Computed values

| Compound | Space group | Case | Method | Remark | Thermoelectric power (TEP) at 300 K with doping of 1e+18 per cubic centimetre [uV/K] | Thermoelectric power (TEP) at 300 K with doping of 1e+19 per cubic centimetre [uV/K] | Thermoelectric power (TEP) at 300 K with doping of 1e+20 per cubic centimetre [uV/K] | Thermoelectric power (TEP) at 300 K with doping of 1e+21 per cubic centimetre [uV/K] |
|---|---|---|---|---|---|---|---|---|
| GaZr2(PO4)3 | #167 | hole transport | r2SCAN + SOC | The holes are so heavy that they may hop rather than move in bands, which the calculation assumes | 718 | 520 | 323 | 132 |
| tetragonal magnesium cobalt hydride | - | hole transport | HSE06 + SOC | - | 584 | 386 | 195 | 56 |
| Y2SiO4(CO3) | #2 | hole transport | r2SCAN + SOC | The holes are so heavy that they may hop rather than move in bands, which the calculation assumes | 742 | 544 | 346 | 152 |
| WZ aluminum arsenide | - | electrons in the conduction band | r2SCAN + SOC | - | -591 | -393 | -204 | -60 |
| lanthanum magnesium titanate | #14 | hole transport | r2SCAN + SOC | - | 635 | 438 | 252 | 122 |
| La3Ga5SnO14 | P321 | holes | HSE06 + SOC | - | 723 | 525 | 331 | 157 |
| SmCdGa | #189 | electrons in the conduction band | HSE06 | - | -14 | -14 | -13 | -11 |
| CsKNa2Li12Si4O16 | #87 | hole transport | r2SCAN + SOC | The holes are so heavy that they may hop rather than move in bands, which the calculation assumes | 704 | 506 | 309 | 125 |